Computed values

Compound	Symmetry	Method	Remark	ΔH_mix relative to Ge2Sb2Te5 (Cm) and Ge2Bi2Te5 (Cm) [meV/atom]
Ge2BiSbTe5	Cm	LAK	doubtful: it includes the strain energy of another functional's geometry	4.250
Ge4BiSb3Te10	Pm	optB88-vdW	doubtful: it includes the strain energy of another functional's geometry	1.396
Ge4Bi3SbTe10	Pm	revPBE	doubtful: it includes the strain energy of another functional's geometry	-0.304